With GGA-PBE, we obtain for t-zirconium dioxide (100) (5.4 Å thin film) a valence band maximum below the vacuum level of 4.93 eV.

Calculations on a freestanding sheet of monoclinic indium monoselenide (1-layer) with PBE0@PBE yield a valence band maximum below the vacuum level of 6.14 eV.

Calculations on aluminum arsenide (110) (4.1 Å thin film) with GGA-PBEsol yield a valence band maximum below the vacuum level of 5.67 eV. Experimentally, AlAs (F-43m) has an ionisation energy of 6 eV.

With LDA, we obtain for a (001) slab of moganite (silica) in C2/c (13.7 Å thin film) a valence band maximum below the vacuum level of 7.07 eV. As measured, SiO2 (amorphous) has an ionisation energy of 9.4 eV.

Calculations on Na2 P1 S3 (110) in C2/m (16.7 Å thin film) with GGA-PBE yield a valence band maximum below the vacuum level of 4.98 eV.

Calculations on the (100) surface of LaSbOSe2 in P4/nmm (8.1 Å film) with GGA-PBE yield a valence band maximum below the vacuum level of 5.02 eV.

Calculations on a freestanding sheet of zirconium nitride chloride with GGA-PBEsol yield a valence band maximum below the vacuum level of 6.64 eV.

Calculations on the (10-10) surface of wurtzite GaP in P63mc (9.9 Å film) with HSE06@PBE yield a valence band maximum below the vacuum level of 5.62 eV. In experiments on GaP (F-43m), the ionisation energy is 5.86 eV.

Calculations on a freestanding sheet of Mo3 S3 Se7 W2 in Cm (1-layer) with optB88-vdW (remark: doubtful) yield a valence band maximum below the vacuum level of 5.66 eV.

With PBE0@PBE, we obtain for a (11-20)-oriented slab of Cl4 Pb1 Sr1 (~8 Å slab cut parallel to {110} of the cubic parent structure, with Ca occupying the outermost Pb sites) a valence band maximum below the vacuum level of 7.49 eV.

Calculations on Si2 Sn1 (100) in C2/m (H-terminated 12.3 Å slab) with HSE yield a valence band maximum below the vacuum level of 4.81 eV.

With r2SCAN+rVV10, we obtain for monoclinic KO3Cl (010) (11.2 Å thin film) a valence band maximum below the vacuum level of 7.02 eV.

Calculations on the (100) surface of Ga3Al2P3As2 in Imm2 (7.8 Å film) with GGA-PBEsol yield a valence band maximum below the vacuum level of 5.31 eV.

Calculations on hexagonal zinc sulphide (11-20) (5.7 Å thin film) with PBEsol+D3(BJ) yield a valence band maximum below the vacuum level of 6.23 eV. As measured, ZnS (phase not stated) has an ionisation energy of 7.5 eV.

With PBE+D3, we obtain for a sheet of Ga2TeSe in P3m1 (1 layer) (remark: doubtful) a valence band maximum below the vacuum level of 5.42 eV.

Calculations on Cl1 Ge1 P1 Sn1 (11-20) in R3m (3.9 Å thin film) with GGA-PBEsol yield a valence band maximum below the vacuum level of 4.51 eV.